| compound | space group | system | theory | remark | result |
|---|---|---|---|---|---|
| MgO (magnesium monoxide) | - | N substitutional on O next to a Ga substitutional on Mg, charge +1, spin 1/2, about C2v symmetry, nucleus: O with 6 Mg at 2.08 to 2.12 Å, 3.01 Å from the atom with the most spin, mean of 2 alike | r2SCAN on HSE06 geometries | in a test radical the isotropic part was over 25% off the all-electron value | a_iso(¹⁷O) 1.74 MHz; ¹⁷O anisotropic HFCC A_aniso (A∥ = A_iso + 2A_aniso) -0.07 MHz |
| hexagonal lanthanum sesquioxide | - | Ni substitutional on La, charge 0, spin 3/2, about C3v symmetry, nucleus: O with 1 Ni at 1.94 Å and 3 La at 2.35 Å, 1.94 Å from the atom with the most spin | DD-PBE0 on HSE06 geometries | - | a_iso(¹⁷O) -17.2 MHz; ¹⁷O anisotropic HFCC A_aniso (A∥ = A_iso + 2A_aniso) -8.43 MHz; ¹⁷O quadrupole coupling constant -4.19 MHz; site spin magnetisation (Voronoi-cell integration) 0.166 electrons |
| monoclinic gallium sesquioxide | - | Te substitutional on O, charge +1, spin 1/2, on the O site with 3 Ga at a mean 1.91 Å, about Cs symmetry, nucleus: O with 3 Ga at 1.85 to 1.94 Å, 3.26 Å from the atom with the most spin, mean of 2 alike | HSE06 hybrid DFT | this charge is never the stable one | a_iso(¹⁷O) -17.4 MHz; ¹⁷O anisotropic HFCC A_aniso (A∥ = A_iso + 2A_aniso) -4.26 MHz; ¹⁷O quadrupole coupling constant 6.77 MHz; EFG asymmetry (V_xx − V_yy)/V_zz 0.05; site spin magnetisation (Voronoi-cell integration) 0.031 electrons; s-projected spin magnetization within the atom's PAW sphere 0.002 electrons |
| α-aluminum(III) oxide | R-3c | H at an interstitial site next to a Ga substitutional on Al, charge 0, spin 1/2, about C3 symmetry, nucleus: O with 4 Al at 1.87 to 1.99 Å and 1 H at 2.02 Å, 2.02 Å from the atom with the most spin, mean of 3 alike | DD-PBE0 on HSE06 geometries | this charge is never the stable one | a_iso(¹⁷O) -37.4 MHz; ¹⁷O anisotropic HFCC A_aniso (A∥ = A_iso + 2A_aniso) -9.23 MHz; ¹⁷O quadrupole coupling constant 2.22 MHz; site spin magnetisation (Voronoi-cell integration) 0.049 electrons |
| monoclinic hafnium(IV) oxide | - | Ta substitutional on Hf next to a Sn substitutional on Hf, charge 0, spin 1/2, about C1 symmetry, nucleus: O with 2 Hf at 2.02 to 2.10 Å and 1 Sn at 2.08 Å, 2.08 Å from the atom with the most spin | r2SCAN on HSE06 geometries | this charge is never the stable one; in a test radical the isotropic part was over 25% off the all-electron value | a_iso(¹⁷O) -64.0 MHz; ¹⁷O anisotropic HFCC A_aniso (A∥ = A_iso + 2A_aniso) -8.80 MHz |
| HfZrO4 | Pc | Al on Zr's site next to N on O's site, polar orthorhombic phase, Hf and Zr in alternate (001) planes, charge +3, spin 1/2, on the O site with 1 Hf and 2 Zr at a mean 2.11 Å, about C1 symmetry, nucleus: O with 1 Al at 1.90 Å, 1 Zr at 2.16 Å and 2 Hf at 2.22 to 2.27 Å, 2.59 Å from the atom with the most spin | r2SCAN on HSE06 geometries | in a test radical the isotropic part was over 25% off the all-electron value | a_iso(¹⁷O) -1.28 MHz; ¹⁷O anisotropic HFCC A_aniso (A∥ = A_iso + 2A_aniso) -2.32 MHz |
| alpha-quartz SiO2 | P3221 | S on O's site next to a vacancy of O, charge +1, spin 1/2, about C1 symmetry, nucleus: O with 2 Si at 1.61 Å, 1.61 Å from the atom with the most spin | DD-PBE0 on HSE06 geometries | this charge is never the stable one | a_iso(¹⁷O) -52.3 MHz; ¹⁷O anisotropic HFCC A_aniso (A∥ = A_iso + 2A_aniso) -7.89 MHz; ¹⁷O quadrupole coupling constant -5.42 MHz; site spin magnetisation (Voronoi-cell integration) 0.050 electrons |
| ZnO (zinc monoxide) | - | Rh substitutional on Zn, charge +1, spin 1, about C3v symmetry, nucleus: O with 3 Zn at 2.01 Å and 1 Rh at 2.07 Å, 2.07 Å from the atom with the most spin | PBEsol on HSE06 geometries | - | a_iso(¹⁷O) -1.06 MHz; ¹⁷O anisotropic HFCC A_aniso (A∥ = A_iso + 2A_aniso) 1.05 MHz; ¹⁷O quadrupole coupling constant -3.11 MHz; site spin magnetisation (Voronoi-cell integration) 0.007 electrons |
| monoclinic ZrO2 | P21/c | Os on Zr's site, charge 0, spin 1, about C1 symmetry, nucleus: O with 1 Os at 1.92 Å and 2 Zr at 2.08 to 2.22 Å, 1.92 Å from the atom with the most spin | HSE06 hybrid DFT | - | a_iso(¹⁷O) -5.59 MHz; ¹⁷O anisotropic HFCC A_aniso (A∥ = A_iso + 2A_aniso) 6.49 MHz; ¹⁷O quadrupole coupling constant -3.64 MHz; EFG asymmetry (V_xx − V_yy)/V_zz 0.34; site spin magnetisation (Voronoi-cell integration) 0.155 electrons; s-projected spin magnetization within the atom's PAW sphere 0.002 electrons |
| cassiterite (tin(IV) oxide) | - | In substitutional on Sn next to an In substitutional on Sn, charge +1, spin 3/2, about C1 symmetry, nucleus: O with 2 Sn at 2.16 to 2.18 Å and 1 In at 2.30 Å, 3.37 Å from the atom with the most spin | r2SCAN on HSE06 geometries | a lower, rearranged state exists; a state with opposed spins is lower; the ground state is unsure; in a test radical the isotropic part was over 25% off the all-electron value | a_iso(¹⁷O) -29.3 MHz; ¹⁷O anisotropic HFCC A_aniso (A∥ = A_iso + 2A_aniso) -36.8 MHz |
| α-quartz GeO2 | P3121 | Al on Ge's site next to P on Ge's site, charge +1, spin 1/2, about C1 symmetry, nucleus: O with 1 Al at 1.71 Å and 1 Ge at 1.73 Å, 2.7 Å from the atom with the most spin | HSE06 hybrid DFT | HSE06, which gave the structure, may spread the hole too far | a_iso(¹⁷O) -14.0 MHz; ¹⁷O anisotropic HFCC A_aniso (A∥ = A_iso + 2A_aniso) -18.4 MHz; ¹⁷O quadrupole coupling constant -5.36 MHz; EFG asymmetry (V_xx − V_yy)/V_zz 0.22; site spin magnetisation (Voronoi-cell integration) 0.109 electrons; s-projected spin magnetization within the atom's PAW sphere 0.003 electrons |
| hafnon (hafnium(IV) silicate) | - | vanadium substitutional on Hf, charge -1, spin 1, about Cs symmetry, nucleus: O with 1 Si at 1.62 Å, 1 Hf at 2.10 Å and 1 V at 2.28 Å, 2.28 Å from the atom with the most spin | PBEsol on HSE06 geometries | - | a_iso(¹⁷O) 0.56 MHz; ¹⁷O anisotropic HFCC A_aniso (A∥ = A_iso + 2A_aniso) 0.85 MHz; site spin magnetisation (Voronoi-cell integration) -0.007 electrons |
| zircon (ZrSiO4) | - | O vacancy next to an Al substitutional on Si, charge +2, spin 1/2, about C1 symmetry, nucleus: O with 1 Si at 1.62 Å and 2 Zr at 2.14 to 2.28 Å, 2.61 Å from the atom with the most spin | r2SCAN on HSE06 geometries | in a test radical the isotropic part was over 25% off the all-electron value | a_iso(¹⁷O) -12.2 MHz; ¹⁷O anisotropic HFCC A_aniso (A∥ = A_iso + 2A_aniso) -6.70 MHz |
| tetragonal strontium titanium trioxide | - | Mo substitutional on Ti, charge +1, spin 1/2, about C1 symmetry, nucleus: O with 1 Mo at 1.86 Å, 1 Ti at 2.14 Å and 2 Sr at 2.69 to 2.73 Å, 1.86 Å from the atom with the most spin | r2SCAN on HSE06 geometries | some of the distortion may be the host's own; in a test radical the isotropic part was over 25% off the all-electron value | a_iso(¹⁷O) 2.97 MHz; ¹⁷O anisotropic HFCC A_aniso (A∥ = A_iso + 2A_aniso) -1.45 MHz |
| cubic yttrium sesquioxide | - | Y vacancy next to a N substitutional on O, charge -3, spin 1/2, on the Y site with 6 O at a mean 2.28 Å, about C1 symmetry, nucleus: O with 4 Y at 2.27 to 2.29 Å, 3.15 Å from the atom with the most spin | PBEsol on HSE06 geometries | - | a_iso(¹⁷O) -2.02 MHz; ¹⁷O anisotropic HFCC A_aniso (A∥ = A_iso + 2A_aniso) -1.71 MHz; ¹⁷O quadrupole coupling constant -0.80 MHz; site spin magnetisation (Voronoi-cell integration) 0.009 electrons |
| rutile (titanium(IV) oxide) | - | O vacancy next to a Ga substitutional on Ti, charge +2, spin 1/2, about C1 symmetry, nucleus: O with 1 Ga at 2.02 Å and 2 Ti at 2.14 to 2.18 Å, with the most spin | DD-PBE0 on HSE06 geometries | - | a_iso(¹⁷O) -43.1 MHz; ¹⁷O anisotropic HFCC A_aniso (A∥ = A_iso + 2A_aniso) -125 MHz; ¹⁷O quadrupole coupling constant -12.6 MHz; site spin magnetisation (Voronoi-cell integration) 0.838 electrons |
| cubic diindium trioxide | - | N substitutional on O next to a Mg substitutional on In, charge +2, spin 1, on the In site with 6 O at a mean 2.19 Å, about C1 symmetry, nucleus: O with 1 N at 1.26 Å and 1 Mg at 2.16 Å, 1.26 Å from the atom with the most spin | HSE06 hybrid DFT | - | a_iso(¹⁷O) -25.4 MHz; ¹⁷O anisotropic HFCC A_aniso (A∥ = A_iso + 2A_aniso) 25.7 MHz; ¹⁷O quadrupole coupling constant -7.59 MHz; EFG asymmetry (V_xx − V_yy)/V_zz 0.01; site spin magnetisation (Voronoi-cell integration) 0.562 electrons; s-projected spin magnetization within the atom's PAW sphere 0.009 electrons |
| InP (indium monophosphide) | - | S substitutional on P next to an O substitutional on P, charge +1, spin 1/2, about Cs symmetry, nucleus: O with 4 In at 2.30 to 2.31 Å, part of the defect, 2.31 Å from the atom with the most spin | DD-PBE0 on HSE06 geometries | this charge is never the stable one | a_iso(¹⁷O) -308 MHz; ¹⁷O anisotropic HFCC A_aniso (A∥ = A_iso + 2A_aniso) -1.40 MHz; ¹⁷O quadrupole coupling constant -0.20 MHz; site spin magnetisation (Voronoi-cell integration) 0.099 electrons |